Compound; Space group; lab value; Functional; Result
Nb₄HfO₈; P6₃/mmc; -; HSE06; magnetic moment 0.00 μ_B/atom
orthorhombic perovskite NaSbO₃; -; NaSbO3 (ilmenite, R-3): band gap 3.6 eV; HSE06; theoretical smallest direct gap 3.02 eV